Simulation summary

Crystal, Symmetry, Functional, Computed Eg^dir (G0W0+SOC) [eV], Computed G0W0+SOC direct–fundamental gap difference [eV]
delafossite AuAlO2, "R-3m, #166", G0W0 from r2SCAN (with r2SCAN's spin-orbit coupling added), 2.50, 0.79
LiScSe2, R-3m, G0W0 from r2SCAN (with r2SCAN's spin-orbit coupling added), 3.42, 0.96